crystal, case, theory, remark, (+2/+1) charge transition level above the a-Hf0.5Zr0.5O2 VBM [eV]
interstitial O near the interface of amorphous Hf0.5Zr0.5O2 on amorphous SiO2, "4.0 Å into the amorphous Hf0.5Zr0.5O2 from interface 1, bonded to 3 Hf + 1 O at charge +2, bonded to 1 Hf + 1 Si at charge -2", HISS, one site in one model; a metastable level in HSE06; includes a wider rearrangement of the stack; the defect moves or rebonds away from this site; not converged with the cell's size; the same calculation in HSE06 missed its lab check, 1.09